First-principles data

Ga5As3Sb2 (R3m) was studied in DFT-PBEsol, where its mean atomic volume equals 25.0 A^3/atom.
Cu2In2S3O (Cm) was studied in DFT-HSE06, where its formation energy equals -0.62 eV atom⁻¹.
Within DFT-HSE06, HfZrSi2O8 (I-4m2) is found to have a calculated VBM–CBM gap of 6.54 eV.
Hf4ZnInN2 (P-6m2) was studied in TM, where its D(E) averaged from about 0.2 eV below to about 0.2 eV above E_F equals 0.318 states/eV per atom.
ScMnNi2 (P4/mmm) was studied in DFT-HSE06, where its mean atomic volume equals 14.5 A^3/atom.
Within HSE03, GdGaAl3 (I4mm) (remark: without LO-TO splitting) is found to have a highest-frequency Γ mode without LO–TO splitting of 369 cm⁻¹.
NiCu2 (P-3m1) (+1.5% uniaxial strain parallel to [11-20]) was studied in CHGNet 0.3.0 (machine-learned potential) (remark: without LO-TO splitting), where its highest-frequency Γ mode without LO–TO splitting equals 206 cm⁻¹.
Within MACE-MPA-0 (machine-learned potential), SrZn2GaSi (I4mm) (uniaxially strained by +2.4% along [100], zero transverse strain) is found to have a strain energy E_s of 3.501 meV/atom and a uniaxial stress (tension positive) of 2.253 GPa.